## the reaction Ru(CH2CHCH2)2(cod)* → Ru(CH2CHCH2)(cod)* + CH2CHCH2* on Ru(0001) precovered with 7.5 O per nm², 1.59 nm² cell, cod: 1,5-cyclooctadiene
harmonic transition-state theory on rev-vdW-DF2 results
remark: this method missed its lab check on clean surfaces' barriers; any barrier to entering the layer is left out; the saddle is mainly another motion than the bond's breaking; may be too fast, as any rise to the separated fragments isn't counted
log10 of the reactive uptake coefficient at 300 °C, excluding site blocking by the layer: -2.4

## reaction Mo(acac)3* → Mo(CH$_{3}$C(O)CC(CH$_{3}$)O)(acac)2* + H* on Mo(110) predosed with 4.6 CH$_{3}$ per nm², 1.75 nm² cell, acac: acetylacetonate
harmonic transition-state theory on r2SCAN+rVV10//rev-vdW-DF2 results
remark: the same calculation in rev-vdW-DF2 missed its lab check on clean surfaces' barriers; any barrier to entering the layer is left out; may be too fast, as any rise to the separated fragments isn't counted
log10 of the reactive uptake coefficient at 300 °C, excluding site blocking by the layer: 0.0